r2SCAN gives the (11-20) surface of Ca3La2 [R-3m] (7.5 Å film) a mean density of states in a window of roughly ±0.2 eV centred on EF of 1.309 states/eV per atom.

r²SCAN+SOC predicts that the (1 1 0) ScAgZnAl surface [No. 216] (t_film = 4.5 Å) has a mean density of states in a window of roughly ±0.2 eV centred on EF of 0.905 states/eV per atom.